{"compound": "Ta3Nb5As3P5", "space_group": "Cm", "system": "neutral Nb vacancy (next to 4 As and 2 P), 32-atom cell", "method": "r2SCAN", "mean outward relaxation of the nearest neighbours around the defect [angstrom]": -0.039, "largest atomic shift in the host crystal [angstrom]": 0.110}
{"compound": "Si3CGe2", "space_group": "C2221, No. 20", "system": "neutral vacant germanium site (site 2 of 2), 24-atom supercell", "method": "r2SCAN", "mean outward relaxation of the nearest neighbours around the defect [angstrom]": -0.221, "largest atomic shift in the host crystal [angstrom]": 0.468}
{"compound": "CaAu2Zn5", "space_group": "Immm, No. 71", "system": "neutral gold on the zinc site (10-fold site), 24-atom supercell", "method": "PBEsol", "mean outward relaxation of the nearest neighbours around the defect [angstrom]": 0.024, "largest atomic shift in the host crystal [angstrom]": 0.150}
{"compound": "Nb2Ni3Si", "space_group": "R-3m", "system": "neutral Ni-on-Nb antisite, 24-atom cell", "method": "r2SCAN", "mean outward relaxation of the nearest neighbours around the defect [angstrom]": -0.039, "largest atomic shift in the host crystal [angstrom]": 0.133}
{"compound": "PdPtSb2", "space_group": "P-3m1", "system": "neutral Pd-on-Sb antisite, 36-atom cell", "method": "r2SCAN", "mean outward relaxation of the nearest neighbours around the defect [angstrom]": 0.021, "largest atomic shift in the host crystal [angstrom]": 0.082}
{"compound": "La2Rh4Ga3Al", "space_group": "P-4m2, No. 115", "system": "neutral rhodium on the gallium site (5-fold site), 30-atom supercell", "method": "r2SCAN", "mean outward relaxation of the nearest neighbours around the defect [angstrom]": 0.012, "largest atomic shift in the host crystal [angstrom]": 0.414}
{"compound": "Y2Pt2Pd4B", "space_group": "I4/mmm, No. 139", "system": "neutral vacant palladium site, 36-atom supercell", "method": "r2SCAN", "mean outward relaxation of the nearest neighbours around the defect [angstrom]": -0.069, "largest atomic shift in the host crystal [angstrom]": 0.106}
{"compound": "BaCeI4", "space_group": "C2/c, No. 15", "system": "neutral vacant barium site, 24-atom supercell", "method": "PBEsol", "mean outward relaxation of the nearest neighbours around the defect [angstrom]": 0.032, "largest atomic shift in the host crystal [angstrom]": 0.136}